Relaxed structures from a DFT study of these cases:
- an O vacancy with added H near the interface of HfO2/SiO2 on Si(001) (model 2)
- an O vacancy near the interface of HfO2/SiO2 on Si(001) (model 2)

They can include metastable forms and reference structures, such as a clean host or a free molecule. Learned potentials proposed many of the starting structures, and made any amorphous part.

A periodic cell (H5Hf33O129Si122, charge +1), relaxed in HSE06:
289
Lattice="10.8885 0 0 0 10.8885 0 -0.2638 -0.329 39.0348" pbc="T T T"
O 7.959 7.972 0.225
O 2.735 8.068 0.296
O 2.675 2.572 0.384
Si 1.649 6.89 0.613
Si 9.023 9.167 0.57
Si 1.581 1.42 0.739
Si 7.361 1.621 0.656
Si 8.973 3.43 0.743
Si 6.839 6.873 0.684
Si 3.754 3.708 0.814
Si 3.845 9.185 0.752
Si 10.775 8.017 1.749
Si 5.47 2.515 1.867
Si 8.025 5.232 1.92
Si 10.775 2.523 1.966
Si 2.672 10.724 2.048
Si 2.62 5.306 2.081
Si 5.37 8.026 2.088
Si 8.096 10.75 2.055
Si 9.462 6.63 3.207
Si 4.095 1.198 3.318
Si 1.208 3.934 3.349
Si 6.697 3.91 3.332
Si 1.219 9.333 3.268
Si 9.524 1.141 3.395
Si 4.025 6.624 3.41
Si 6.699 9.426 3.406
Si 2.666 2.567 4.634
Si 8.114 7.995 4.63
Si 8.102 2.546 4.663
Si 5.366 5.244 4.732
Si 10.762 5.305 4.683
Si 2.605 8.003 4.663
Si 10.845 10.669 4.731
Si 5.347 10.746 4.767
Si 1.331 1.184 6.018
Si 9.43 3.919 6.042
Si 1.266 6.641 6.033
Si 6.749 6.637 6.018
Si 6.744 1.215 6.061
Si 3.989 3.903 6.067
Si 9.448 9.33 6.055
Si 3.96 9.352 6.054
Si 10.833 2.545 7.358
Si 5.381 2.563 7.416
Si 2.628 5.286 7.395
Si 8.079 5.282 7.399
Si 5.355 7.98 7.372
Si 10.812 7.984 7.411
Si 2.636 10.721 7.422
Si 8.084 10.714 7.396
Si 4.024 1.184 8.747
Si 9.461 1.196 8.729
Si 1.281 3.91 8.741
Si 6.715 9.337 8.735
Si 6.732 3.937 8.78
Si 3.995 6.638 8.765
Si 9.443 6.629 8.756
Si 1.268 9.354 8.774
Si 2.671 2.561 10.078
Si 8.141 2.584 10.107
Si 5.354 5.282 10.134
Si 10.792 5.258 10.093
Si 2.643 8.008 10.139
Si 8.079 7.986 10.105
Si 5.367 10.696 10.089
Si 10.755 10.691 10.107
Si 1.272 1.186 11.357
Si 6.772 1.173 11.379
Si 1.235 6.62 11.444
Si 4.025 3.889 11.488
Si 9.482 3.943 11.535
Si 6.727 6.644 11.484
Si 9.394 9.339 11.511
Si 4.022 9.374 11.498
Si 0.028 2.534 12.791
Si 5.452 2.474 12.768
Si 2.615 5.277 12.775
Si 10.751 7.944 12.844
Si 8.021 10.741 12.844
Si 2.587 10.769 12.75
Si 8.063 5.295 12.892
Si 5.42 8.033 12.859
Si 3.97 1.227 14.094
Si 9.531 1.171 14.096
Si 4.007 6.627 14.088
Si 1.265 9.357 14.085
Si 1.411 3.828 14.219
Si 6.721 3.857 14.218
Si 9.312 6.712 14.333
Si 6.642 9.476 14.321
Si 4.953 4.905 15.326
Si 10.618 5.014 15.295
Si 3.416 3.1 15.425
Si 2.773 8.133 15.366
Si 10.664 10.526 15.445
Si 8.318 2.6 15.473
H 9.443 3.858 15.598
Si 4.835 10.5 15.562
Si 8.263 8.477 15.694
O 3.826 9.258 15.934
O 9.526 9.467 15.982
O 1.964 7.338 16.535
H 0.408 0.273 16.63
H 5.271 5.246 16.739
O 0.278 5.257 16.786
O 5.042 0.385 16.985
O 8.162 2.028 16.971
O 3.809 2.701 16.984
O 7.551 8.332 17.165
Si 1.111 6.415 17.541
Si 4.657 1.674 17.908
O -0.014 7.33 18.224
O 7.597 -0.148 18.422
Si 7.642 1.487 18.444
O 6.114 2.079 18.534
O 2.117 5.605 18.512
Si 7.565 9.125 18.596
O 3.868 7.426 19.024
O 3.615 1.505 19.152
O 8.879 8.634 19.399
O 4.091 9.963 19.352
O 6.282 8.588 19.451
O 8.659 2.036 19.561
Si 10.313 7.902 19.625
Si 3.055 6.186 19.693
Si 4.705 8.554 19.831
Si 3.611 0.323 20.232
O 4.173 5.188 20.246
O 0.556 8.779 20.29
O 10.456 3.823 20.564
O 9.918 6.605 20.573
Si 9.652 2.421 20.835
O 6.773 5.8 20.787
O 2.201 -0.097 20.941
O 1.995 6.57 20.88
O 10.728 1.174 21.019
Si 5.399 5.126 21.304
O 4.207 8.38 21.376
O 4.583 0.646 21.46
O 5.539 3.575 21.684
Hf 8.246 6.688 21.749
Hf 1.938 8.508 21.729
O 6.982 10.457 21.718
Hf 0.243 5.249 21.849
Si 1.008 0.555 21.94
O 8.758 2.47 22.186
O 9.091 8.632 22.241
Si 5.685 0.198 22.511
O 6.813 7.954 22.653
Si 7.694 9.352 22.679
O 0.669 10.02 22.693
O 9.217 5.438 22.843
O 5.066 5.776 22.804
O 1.668 1.577 22.95
O 0.006 3.69 23.049
O 0.568 7.366 22.974
O 2.019 5.038 23.13
O 6.068 1.473 23.443
O 2.921 8.183 23.515
Hf 5.414 3.501 23.625
Hf 4.921 7.72 23.656
O 5.384 9.964 23.667
Hf 9.129 3.34 23.94
Hf 1.621 3.201 24.135
Hf 10.366 8.874 24.056
O 8.126 10.058 24.066
O 3.677 2.814 24.32
O 7.202 3.985 24.27
Hf 1.954 6.574 24.482
O 8.947 7.734 24.987
Hf 6.699 0.39 25.227
O -0.123 2.424 25.217
O 3.812 6.561 25.192
O 8.275 1.863 25.269
O 6.143 7.513 25.301
O 0.64 5.229 25.351
O 0.068 10.256 25.438
O 0.648 7.831 25.61
O 5.22 4.374 25.859
O 9.091 4.488 25.911
O 5.826 1.969 26.092
O 2.052 3.354 26.15
Hf 9.969 6.344 26.133
Hf 9.814 0.84 26.3
Hf 3.925 2.744 26.426
Hf 7.172 3.603 26.398
O 5.723 10.045 26.447
Hf 7.5 8.557 26.463
O 8.223 10.483 26.535
Hf 5.164 6.286 26.779
Hf 0.228 3.711 27.035
O 3.099 8.787 27.237
Hf 1.205 9.43 27.19
O 3.352 0.973 27.267
O 6.84 5.228 27.537
O 8.964 7.55 27.49
O 9.737 2.33 27.691
O 6.266 7.768 27.849
O 0.067 0.064 27.895
O -0.189 5.542 27.866
Hf 4.495 10.116 28.14
O 7.219 2.787 28.297
O 3.879 3.494 28.332
O 3.825 6.196 28.268
O 1.118 2.717 28.536
O 0.742 7.997 28.48
O 6.466 10.111 29.081
Hf 2.899 1.886 29.183
O 2.312 10.031 29.203
Hf 9.92 7.109 29.311
Hf 2.718 7.715 29.288
O 4.61 0.828 29.437
Hf 10.513 1.378 29.461
Hf 7.168 4.482 29.527
Hf 6.606 1.264 29.583
O 8.615 0.762 29.657
O 4.458 8.61 29.651
O 8.875 5.429 29.761
Hf 6.404 8.125 29.89
Hf 4.132 4.779 30.026
O 5.937 6.023 29.997
O 8.543 8.417 30.087
O 5.654 3.192 30.271
O 1.507 1.246 30.499
O 2.719 6.042 30.542
O 2.9 3.27 30.817
O 10.5 10.484 30.816
O 10.497 2.839 31.048
O -0.167 6.423 31.017
O 1.803 8.223 31.103
Hf 1.629 10.192 31.202
Hf 8.523 10.311 31.264
O 7.848 3.789 31.37
O 7.007 1.098 31.519
Hf 9.696 4.703 31.587
O 6.778 9.179 31.687
Hf 1.383 2.721 32.032
O 4.952 4.749 32.147
O 3.37 10.384 32.084
Hf 6.14 2.868 32.326
Hf 1.546 6.523 32.27
O 0.798 4.574 32.496
O 5.367 7.429 32.632
O 1.138 0.751 32.927
O 4.678 1.621 32.881
Si 6.178 8.741 33.142
Si 4.74 6.009 33.178
O 8.855 10.337 33.237
Si 4.19 0.15 33.295
O 9.009 5.355 33.302
O 3.175 6.229 33.38
O 0.576 7.588 33.619
O 5.313 9.956 33.759
O 6.559 3.321 34.191
O 7.394 8.435 34.175
Si 1.677 0.93 34.443
O 1.592 2.623 34.406
O 5.609 5.759 34.506
O 3.163 0.36 34.576
Si 8.547 9.53 34.605
Si 9.242 5.136 34.87
O 10.193 3.811 35.035
Si 0.028 7.636 35.116
Si 6.397 4.539 35.212
O 9.906 8.898 35.238
O 10.026 6.358 35.545
Si 0.804 3.564 35.551
O 0.762 0.4 35.651
O 7.875 4.968 35.703
O 1.632 4.9 35.792
O 7.907 10.392 35.841
O 1.32 7.54 36.134
O 5.488 4.257 36.519
Si 1.927 6.169 36.766
O 0.738 2.659 36.888
Si 0.241 1.12 37.013
O 3.543 6.179 36.964
O 9.533 1.067 37.129
Si 8.354 -0.031 37.313
Si 4.687 5.185 37.559
O 7.13 0.669 38.144
O 1.151 5.885 38.18
O 8.986 9.636 38.198
O 0.871 0.451 38.337
H 9.083 3.49 38.394
O 5.759 6.059 38.402
O 3.954 4.116 38.501
H 4.207 9.446 38.577

A periodic cell (H5Hf33O129Si122, net moment 1 μB), relaxed in HSE06:
289
Lattice="10.8885 0 0 0 10.8885 0 -0.2638 -0.329 39.0348" pbc="T T T"
O 7.957 7.974 0.21
O 2.735 8.066 0.284
O 2.672 2.571 0.372
Si 1.648 6.892 0.615
Si 9.021 9.167 0.568
Si 1.581 1.42 0.742
Si 7.359 1.622 0.657
Si 8.971 3.43 0.744
Si 6.84 6.875 0.683
Si 3.75 3.708 0.811
Si 3.843 9.184 0.751
Si 10.773 8.018 1.747
Si 5.466 2.516 1.863
Si 8.025 5.233 1.919
Si 10.774 2.523 1.967
Si 2.671 10.723 2.047
Si 8.093 10.748 2.05
Si 2.619 5.306 2.078
Si 5.369 8.026 2.086
Si 9.462 6.631 3.206
Si 4.094 1.198 3.316
Si 1.208 3.934 3.348
Si 6.694 3.91 3.328
Si 1.217 9.333 3.266
Si 9.521 1.137 3.392
Si 4.025 6.622 3.407
Si 6.699 9.426 3.404
Si 2.665 2.568 4.634
Si 8.114 7.995 4.629
Si 8.097 2.542 4.656
Si 5.364 5.242 4.731
Si 10.762 5.306 4.679
Si 2.603 8.001 4.659
Si 10.842 10.667 4.73
Si 5.348 10.747 4.763
Si 1.328 1.184 6.015
Si 9.428 3.914 6.029
Si 1.266 6.641 6.032
Si 6.749 6.635 6.015
Si 3.96 9.352 6.044
Si 6.742 1.215 6.062
Si 3.987 3.903 6.068
Si 9.447 9.329 6.057
Si 10.827 2.546 7.35
Si 5.377 2.561 7.42
Si 2.625 5.286 7.397
Si 8.08 5.271 7.389
Si 5.353 7.982 7.363
Si 10.812 7.982 7.412
Si 2.637 10.718 7.413
Si 8.084 10.715 7.396
Si 4.014 1.18 8.746
Si 9.461 1.201 8.728
Si 1.271 3.909 8.736
Si 9.444 6.613 8.745
Si 6.712 9.334 8.729
Si 6.737 3.934 8.778
Si 3.997 6.642 8.76
Si 1.274 9.355 8.771
Si 2.65 2.554 10.072
Si 8.143 2.584 10.114
Si 5.359 5.286 10.122
Si 10.788 5.252 10.1
Si 2.646 8.009 10.139
Si 8.075 7.966 10.084
Si 5.365 10.695 10.083
Si 10.763 10.696 10.098
Si 1.252 1.195 11.379
Si 6.769 1.167 11.376
Si 1.238 6.619 11.443
Si 4.017 3.889 11.452
Si 6.736 6.634 11.486
Si 9.4 9.319 11.464
Si 4.025 9.376 11.5
Si 9.478 3.942 11.553
Si 5.444 2.501 12.737
Si 2.593 -0.109 12.753
Si 0.012 2.542 12.834
Si 2.624 5.267 12.759
Si 10.748 7.954 12.828
Si 8.047 10.711 12.797
Si 8.068 5.3 12.914
Si 5.436 8.035 12.855
Si 3.989 1.246 14.08
Si 9.47 1.162 14.097
Si 4.019 6.619 14.065
Si 1.261 9.364 14.074
Si 6.734 3.822 14.215
Si 1.403 3.874 14.227
Si 9.358 6.71 14.33
Si 6.668 9.489 14.308
Si 4.965 4.889 15.297
Si 10.553 4.951 15.34
Si 2.791 8.139 15.335
Si 7.784 2.061 15.411
Si 3.408 3.107 15.414
Si 10.646 10.535 15.422
Si 4.863 10.516 15.534
H 9.509 3.911 15.577
Si 8.285 8.467 15.679
O 3.849 9.266 15.888
O 9.539 9.462 16.006
O 2.029 7.359 16.548
H 0.408 0.296 16.592
H 5.278 5.248 16.709
O 0.296 5.29 16.8
O 5.017 0.358 16.996
O 8.153 1.992 17.015
O 3.801 2.694 16.982
O 7.568 8.319 17.164
Si 1.141 6.433 17.513
Si 4.64 1.658 17.898
O 0.043 7.381 18.215
Si 7.62 1.459 18.461
O 2.118 5.613 18.52
O 7.588 10.707 18.481
O 6.084 2.037 18.574
Si 7.571 9.095 18.595
O 3.587 1.483 19.146
O 3.881 7.417 19.052
O 8.87 8.581 19.429
O 4.114 9.946 19.392
O 6.301 8.549 19.475
O 8.628 2.008 19.599
Si 10.338 7.902 19.608
Si 3.055 6.177 19.694
Si 4.728 8.535 19.854
Si 3.621 0.321 20.236
O 4.161 5.166 20.258
O 0.547 8.79 20.321
O 10.457 3.789 20.59
O 9.958 6.594 20.556
Si 9.643 2.386 20.838
O 6.766 5.797 20.772
O 2.003 6.569 20.893
O 2.218 -0.115 20.966
O 10.729 1.144 21.022
Si 5.403 5.111 21.291
O 4.23 8.355 21.405
O 4.588 0.665 21.466
O 5.562 3.563 21.68
Hf 8.252 6.711 21.684
Hf 1.95 8.504 21.723
Hf 0.236 5.241 21.829
O 6.988 10.472 21.765
Si 1.013 0.542 21.944
O 8.778 2.431 22.215
O 9.09 8.653 22.276
Si 5.671 0.206 22.53
O 6.807 7.943 22.634
Si 7.675 9.342 22.71
O 0.683 10.015 22.716
O 9.187 5.449 22.792
O 5.07 5.747 22.805
O 1.656 1.585 22.949
O 0.571 7.356 22.981
O -0.01 3.729 23.089
O 2.028 5.026 23.134
O 6.04 1.477 23.48
O 2.914 8.178 23.521
Hf 5.402 3.54 23.618
Hf 4.916 7.723 23.634
O 5.345 9.956 23.665
Hf 9.116 3.332 23.942
Hf 10.387 8.851 24.047
Hf 1.613 3.198 24.139
O 8.047 10.002 24.139
O 3.68 2.828 24.329
O 7.194 3.981 24.282
Hf 1.961 6.561 24.477
O 8.962 7.714 24.983
O -0.132 2.417 25.223
O 3.817 6.558 25.19
Hf 6.677 0.402 25.25
O 8.265 1.862 25.282
O 6.143 7.519 25.286
O 0.654 5.227 25.373
O 0.049 10.244 25.444
O 0.661 7.826 25.617
O 5.221 4.383 25.869
O 9.093 4.489 25.919
Hf 9.979 6.342 26.14
O 5.826 1.972 26.156
O 2.042 3.336 26.157
Hf 9.807 0.836 26.308
Hf 3.925 2.759 26.429
Hf 7.17 3.608 26.407
Hf 7.522 8.567 26.422
O 5.704 10.048 26.453
O 8.21 10.499 26.571
Hf 5.174 6.304 26.771
Hf 0.223 3.708 27.038
O 3.095 8.805 27.237
Hf 1.197 9.425 27.179
O 3.348 0.99 27.28
O 6.842 5.236 27.542
O 8.98 7.569 27.483
O 9.739 2.326 27.699
O 6.297 7.78 27.83
O 0.074 0.065 27.898
O 10.695 5.54 27.879
Hf 4.488 10.139 28.142
O 7.239 2.805 28.314
O 3.874 3.517 28.335
O 3.836 6.218 28.266
O 1.115 2.729 28.549
O 0.749 7.998 28.483
O 6.464 10.132 29.083
Hf 2.903 1.909 29.189
O 2.319 10.031 29.217
Hf 9.925 7.118 29.308
Hf 2.724 7.733 29.29
O 4.611 0.848 29.447
Hf 10.519 1.382 29.465
Hf 7.169 4.498 29.532
Hf 6.609 1.279 29.585
O 4.47 8.621 29.641
O 8.619 0.772 29.668
O 8.872 5.448 29.772
Hf 6.419 8.145 29.863
Hf 4.137 4.801 30.024
O 5.939 6.044 29.997
O 8.555 8.434 30.081
O 5.653 3.21 30.271
O 1.515 1.256 30.504
O 2.722 6.057 30.541
O 2.901 3.29 30.823
O 10.507 10.492 30.822
O -0.162 6.431 31.016
O 10.5 2.845 31.055
O 1.81 8.232 31.111
Hf 1.637 10.201 31.207
Hf 8.527 10.318 31.265
O 7.85 3.798 31.372
O 7.002 1.11 31.522
Hf 9.699 4.711 31.588
O 6.785 9.176 31.681
Hf 1.388 2.731 32.036
O 4.958 4.767 32.147
O 3.379 10.388 32.089
Hf 6.139 2.883 32.325
Hf 1.548 6.531 32.272
O 0.799 4.583 32.498
O 5.349 7.45 32.652
O 1.147 0.758 32.929
O 4.67 1.641 32.876
Si 6.181 8.754 33.14
Si 4.74 6.021 33.186
O 8.857 10.345 33.238
Si 4.197 0.165 33.295
O 9.01 5.364 33.301
O 3.172 6.226 33.385
O 0.576 7.594 33.619
O 5.332 9.983 33.753
O 6.56 3.329 34.19
O 7.398 8.441 34.171
Si 1.685 0.94 34.447
O 1.595 2.632 34.406
O 5.613 5.767 34.508
O 3.173 0.371 34.577
Si 8.547 9.537 34.607
Si 9.243 5.143 34.87
O 10.195 3.818 35.031
Si 0.03 7.643 35.118
Si 6.397 4.544 35.216
O 9.909 8.906 35.235
O 10.025 6.366 35.544
Si 0.804 3.571 35.553
O 0.77 0.406 35.651
O 7.877 4.972 35.702
O 1.629 4.908 35.789
O 7.904 10.396 35.839
O 1.322 7.545 36.131
O 5.486 4.258 36.516
Si 1.928 6.174 36.771
O 0.737 2.663 36.885
Si 0.242 1.123 37.015
O 3.545 6.181 36.956
O 9.534 1.067 37.115
Si 8.353 -0.028 37.314
Si 4.685 5.185 37.562
O 7.13 0.675 38.138
O 1.148 5.888 38.177
O 8.987 9.636 38.191
O 0.869 0.451 38.335
H 9.079 3.485 38.392
O 5.76 6.057 38.398
O 3.945 4.114 38.491
H 4.204 9.445 38.574

A periodic cell (H5Hf33O129Si122, net moment 1 μB), relaxed in HSE06:
289
Lattice="10.8885 0 0 0 10.8885 0 -0.2638 -0.329 39.0348" pbc="T T T"
O 7.986 7.983 0.232
O 2.767 8.074 0.308
O 2.708 2.583 0.389
Si 1.676 6.903 0.637
Si 9.05 9.177 0.586
Si 7.392 1.632 0.679
Si 6.866 6.884 0.698
Si 1.614 1.433 0.753
Si 9.005 3.439 0.765
Si 3.784 3.721 0.832
Si 3.876 9.191 0.774
Si 10.804 8.031 1.771
Si 5.501 2.528 1.887
Si 8.056 5.243 1.936
Si 10.81 2.531 1.987
Si 2.649 5.316 2.101
Si 5.402 8.034 2.11
Si 2.704 10.734 2.063
Si 8.127 10.759 2.074
Si 9.493 6.639 3.227
Si 4.129 1.205 3.337
Si 1.254 9.343 3.289
Si 9.56 1.146 3.416
Si 1.242 3.94 3.373
Si 6.733 3.919 3.352
Si 4.059 6.629 3.433
Si 6.734 9.433 3.428
Si 2.704 2.575 4.658
Si 8.14 2.555 4.684
Si 10.794 5.314 4.703
Si 2.64 8.012 4.685
Si 8.149 8.002 4.655
Si 5.403 5.251 4.756
Si -0.007 10.677 4.755
Si 5.382 10.753 4.788
Si 1.37 1.191 6.043
Si 6.786 6.643 6.046
Si 6.784 1.221 6.082
Si 4.032 3.906 6.092
Si 9.465 3.929 6.068
Si 1.304 6.644 6.054
Si 9.487 9.335 6.079
Si 3.998 9.359 6.079
Si -0.01 2.561 7.38
Si 5.427 2.567 7.444
Si 2.67 5.29 7.418
Si 8.111 5.286 7.435
Si -0.039 7.983 7.433
Si 5.393 7.985 7.4
Si 2.675 10.727 7.449
Si 8.126 10.723 7.419
Si 9.505 1.214 8.744
Si 4.07 1.189 8.774
Si 1.333 3.916 8.773
Si 6.767 3.938 8.826
Si 4.037 6.635 8.794
Si 9.486 6.63 8.786
Si 6.759 9.342 8.758
Si 1.308 9.35 8.795
Si 2.73 2.569 10.114
Si 8.2 2.596 10.143
Si -0.049 5.259 10.124
Si 8.12 7.991 10.132
Si 5.415 10.702 10.115
Si 10.797 10.702 10.11
Si 5.379 5.278 10.188
Si 2.681 8.001 10.162
Si 1.324 1.182 11.36
Si 6.82 1.185 11.401
Si 1.269 6.628 11.482
Si 6.788 6.631 11.515
Si 4.07 9.361 11.509
Si 9.426 9.371 11.518
Si 4.047 3.894 11.575
Si 9.555 3.94 11.582
Si 0.1 2.502 12.822
Si 5.552 2.501 12.825
Si 10.777 7.977 12.846
Si 2.642 10.765 12.751
Si 2.59 5.272 12.867
Si 8.147 5.305 12.939
Si 5.46 8.011 12.873
Si 8.063 10.759 12.877
Si 4.061 1.19 14.082
Si 9.545 1.21 14.136
Si 4.055 6.601 14.111
Si 1.301 9.37 14.081
Si 1.438 3.762 14.326
Si 6.884 3.843 14.292
Si 9.353 6.787 14.314
Si 6.673 9.462 14.329
Si 5.045 4.87 15.319
Si 2.779 8.1 15.349
Si 3.502 3.061 15.38
Si 10.695 10.542 15.441
Si 8.606 2.781 15.61
Si 4.854 10.449 15.569
Si 8.319 8.48 15.683
Si 10.712 3.904 16.029
O 3.827 9.221 15.956
O 9.553 9.497 16.009
O 1.909 7.276 16.46
H 0.468 0.258 16.628
H 5.286 5.22 16.748
O -0.026 5.362 16.759
O 5.06 0.333 16.995
O 8.181 1.962 16.981
O 3.853 2.679 16.963
H 0.336 2.875 16.989
O 7.6 8.298 17.16
Si 0.983 6.401 17.441
Si 4.678 1.643 17.884
O -0.025 7.418 18.184
Si 7.65 1.441 18.42
O 1.989 5.565 18.426
O 6.12 2.031 18.547
O 7.601 10.687 18.46
Si 7.531 9.077 18.584
O 3.8 7.354 18.928
O 3.608 1.468 19.114
O 3.995 9.896 19.297
O 6.208 8.544 19.39
O 8.776 8.522 19.489
O 8.641 1.978 19.58
Si 2.969 6.119 19.586
Si 10.281 7.888 19.597
Si 4.628 8.486 19.738
Si 3.595 0.282 20.179
O 4.095 5.134 20.177
O 0.483 8.781 20.311
O 9.93 6.56 20.525
O 10.446 3.755 20.568
O 6.707 5.75 20.728
Si 9.633 2.353 20.831
O 1.934 6.517 20.804
O 2.198 -0.127 20.931
O 10.713 1.112 21.027
Si 5.329 5.068 21.229
O 4.128 8.287 21.284
O 4.603 0.599 21.38
O 5.489 3.518 21.628
Hf 8.201 6.675 21.621
Hf 1.936 8.45 21.656
Hf 0.209 5.219 21.799
O 6.973 10.435 21.82
Si 1.009 0.508 21.932
O 8.756 2.405 22.201
O 9.046 8.639 22.337
Si 5.597 0.123 22.522
O 6.752 7.872 22.577
O 9.13 5.414 22.736
O 0.694 9.972 22.695
O 5.005 5.691 22.752
Si 7.602 9.269 22.752
O 1.642 1.55 22.945
O 0.543 7.29 22.938
O -0.037 3.714 23.069
O 2.011 4.986 23.099
O 5.933 1.39 23.501
O 2.865 8.106 23.453
O 5.158 9.824 23.541
Hf 5.358 3.531 23.569
Hf 4.871 7.694 23.604
Hf 9.087 3.331 23.919
Hf 10.426 8.791 24.008
Hf 1.584 3.172 24.12
O 7.149 3.941 24.245
O 7.802 9.863 24.241
O 3.656 2.835 24.324
Hf 1.946 6.513 24.445
O 8.97 7.692 24.944
O -0.153 2.41 25.208
O 3.786 6.559 25.181
O 6.114 7.513 25.245
Hf 6.66 0.458 25.293
O 8.252 1.863 25.269
O 0.618 5.207 25.344
O 0.003 10.215 25.417
O 0.67 7.801 25.587
O 5.204 4.416 25.849
O 9.055 4.498 25.887
O 2.018 3.345 26.138
Hf 9.962 6.337 26.125
O 5.806 2.013 26.195
Hf 9.802 0.834 26.302
Hf 7.527 8.592 26.33
Hf 3.906 2.805 26.425
Hf 7.142 3.647 26.392
O 5.662 10.085 26.429
O 8.196 10.527 26.586
Hf 5.163 6.34 26.758
Hf 0.208 3.709 27.026
Hf 1.176 9.417 27.148
O 3.078 8.851 27.212
O 3.341 1.039 27.288
O 8.983 7.602 27.443
O 6.824 5.268 27.528
O 9.735 2.326 27.688
O 6.31 7.821 27.778
O 0.084 0.074 27.877
O 10.674 5.539 27.861
Hf 4.466 10.184 28.133
O 7.246 2.844 28.302
O 3.86 3.573 28.326
O 3.828 6.264 28.259
O 1.109 2.751 28.541
O 0.749 8.001 28.464
O 6.453 10.179 29.058
Hf 2.909 1.963 29.194
O 2.319 10.036 29.224
Hf 9.915 7.145 29.285
Hf 2.719 7.775 29.291
O 4.604 0.887 29.45
Hf 10.525 1.395 29.456
Hf 7.162 4.532 29.52
Hf 6.609 1.314 29.573
O 4.478 8.653 29.614
O 8.619 0.8 29.664
O 8.862 5.483 29.759
Hf 6.434 8.192 29.805
Hf 4.138 4.851 30.017
O 5.94 6.088 29.976
O 8.565 8.477 30.05
O 5.646 3.247 30.257
O 1.525 1.283 30.499
O 2.725 6.1 30.541
O 2.895 3.338 30.82
O 10.508 10.526 30.818
O 10.501 2.869 31.041
O -0.163 6.456 30.995
O 1.798 8.261 31.113
Hf 1.641 10.228 31.208
Hf 8.526 10.35 31.265
O 7.847 3.827 31.358
O 6.997 1.139 31.512
Hf 9.698 4.737 31.573
O 6.796 9.182 31.661
Hf 1.387 2.76 32.031
O 4.967 4.809 32.136
O 3.384 10.407 32.086
Hf 6.135 2.919 32.313
Hf 1.542 6.555 32.267
O 0.79 4.609 32.49
O 5.327 7.491 32.675
O 4.657 1.681 32.849
O 1.155 0.788 32.93
Si 6.187 8.785 33.127
Si 4.734 6.051 33.188
O 8.855 10.375 33.239
Si 4.207 0.201 33.279
O 9.018 5.377 33.294
O 3.162 6.236 33.381
O 0.581 7.613 33.624
O 5.36 10.037 33.729
O 6.549 3.351 34.183
O 7.4 8.47 34.164
Si 1.699 0.969 34.445
O 1.602 2.66 34.409
O 5.605 5.786 34.51
O 3.19 0.405 34.569
Si 8.552 9.561 34.608
Si 9.248 5.161 34.865
O 10.202 3.839 35.037
Si 0.035 7.661 35.122
Si 6.394 4.565 35.212
O 9.915 8.927 35.232
O 10.024 6.386 35.541
Si 0.811 3.593 35.56
O 0.795 0.427 35.656
O 7.878 4.989 35.69
O 1.635 4.929 35.804
O 7.917 10.41 35.853
O 1.324 7.56 36.142
O 5.495 4.281 36.523
Si 1.938 6.193 36.785
O 0.748 2.682 36.891
Si 0.266 1.138 37.023
O 3.555 6.197 36.974
O 9.559 1.072 37.126
Si 8.377 -0.021 37.328
Si 4.703 5.206 37.577
O 7.16 0.684 38.16
O 1.165 5.908 38.196
O 9.01 9.643 38.206
O 0.901 0.472 38.343
H 9.114 3.491 38.413
O 5.781 6.077 38.411
O 3.975 4.134 38.515
H 4.239 9.449 38.596
